Calculated properties

r2SCAN+rVV10 predicts that K2InAlTe4 in I-42m has a computed band gap of 1.64 eV.

DFT-HSE06 predicts that RbGeBr3 in R3m, rhombohedral has a computed band gap of 1.03 eV. In the lab, RbGeBr3 (perovskite) shows a band gap of 2.74 eV.

DFT-HSE06 predicts that AgAuSe (silver gold selenide) in Fmmm, orthorhombic has a computed band gap of 1.88 eV.

rev-vdW-DF2 gives Tl2S (thallium sulfide) in P42/mnm, tetragonal a computed band gap of 0.00 eV. In experiments on Tl2S (R-3), the band gap is 1.2 eV.

DD-r2SCANH with spin-orbit coupling predicts that AgI in F-43m has a computed band gap of 2.93 eV. In experiments on it, the band gap is 2.8 eV (zincblende).

GW (G₀W₀@r2SCAN) predicts that SiH2 in Cmcm, orthorhombic (start: r²SCAN) has a computed band gap of 4.92 eV.

DFT-HSE06 gives Bi2OTe2 in R-3m a computed band gap of 0.88 eV.

DFT-HSE06 gives ThSe2 (thorium selenide) in P21/m, monoclinic a computed band gap of 0.88 eV.